Calculations on a trigonal VMnInF6(11-20) slab [#149] (t_film = 8.2 Å) with DFT (PBEsol) yield a net magnetization of 0.78 μB/atom.
Calculations on the (110) surface of CdSnO2 [P21/m] (8.3 Å film) with DFT (PBEsol) yield an electron affinity (EA) of 3.67 eV.
Calculations on an orthorhombic Al2GaAuLa(100) slab [#44] (t_film = 8.6 Å) with WC yield a near-Fermi-level density of states (DOS, window half-width ≈ 0.2 eV) of 0.612 states/eV per atom.
With PET-MAD-S 1.6 (machine-learned potential), we obtain for substitutional Ag on the Nb site in A15 Nb3Ge [#223] (1/24 substitution) a substitution energy E_sub of 1.40 eV.
Calculations on substitutional In on the Ir site in A15 IrCr3 (1/8 substitution) with DFT (PBEsol) yield a substitution energy E_sub of 1.91 eV.
Calculations on a tetragonal CdK2SiTe4(100) slab [#121] (t_film = 8.5 Å) with HSE06 hybrid DFT yield a calculated Eg^dir of 2.559 eV.
Calculations on Te substituting for Po in Cs2PoAt6 [Fm-3m] (1 in 4) with DFT-LDA yield a substitution energy E_sub of 0.30 eV.
Calculations on orthorhombic Bi2MgSr2 [#36] with r²SCAN+D3(BJ)-ATM yield a calculated Eg^dir of 1.046 eV.
Calculations on orthorhombic CdMg3RbP3 [#25] with HSE06 hybrid DFT yield a cell volume per atom of 24.7 Å³/atom.
With r2SCAN meta-GGA, we obtain for Pt3PdNi2Si6 [Pmm2] a Debye temperature from elastic wave velocities of 384.5 K.
Calculations on substitutional K on the La site in monoclinic Al2Fe2La2C [#12] (1/8 substitution) with r²SCAN+rVV10+SOC yield a substitution energy E_sub of 3.06 eV.
With HSE06 hybrid DFT, we obtain for BaPtN [P42/mmc] a near-Fermi-level density of states (DOS, window half-width ≈ 0.4 eV) of 0.246 states/eV per atom.